Computed values

| compound | space group | case | theory | remark | result |
|---|---|---|---|---|---|
| TiSn3S7Se | R3m | neutral S vacancy (site 2 of 3), 24-atom cell | PBEsol+DMFT | - | largest lasting moment of a d shell in the paramagnet 0.000 μB; largest instantaneous moment of a d shell 1.451 μB |
| ordered Mg0.5Zn1.5Rh(010) | P2_1/m | 6.0 Å film | r2SCAN | - | mean distance to the nearest neighbour 2.544 Å; distance between the film's outermost nuclei 4.286 Å; shortest distance between two atoms 2.488 Å |
| ScRhNiZn | F-43m | - | rev-vdW-DF2 | - | density of states within about 0.4 eV of the Fermi level 0.483 states/eV per atom |
| L12 Pt3V(311) | - | 4.7 Å film | PBEsol | - | density of states within about 0.2 eV of the Fermi level 0.837 states/eV per atom; spin polarisation near the Fermi level 3.02 %; largest spin moment on one atom 0.147 μB |
| Ag2RuSOF4 | Cm | - | r2SCAN+rVV10 | doubtful: the cell and its end members may not have kept one structure | energy of mixing from RuAg2O2F4 and RuAg2S2F4 in the C2/m structure 68.05 meV/atom |
| SnPt4(100) | I4/m | 9.4 Å film | vdW-DF2 | - | density of states within about 0.2 eV of the Fermi level 0.818 states/eV per atom |
| ZnTiN2 | I-42d | neutral Ti vacancy, 40-atom cell | DD-RSH-CAM | doubtful | computed widest gap near the Fermi level 1.837 eV |
| AuRu2Sc3 | P4/mmm | - | LDA | - | density of states within about 0.2 eV of the Fermi level 0.417 states/eV per atom |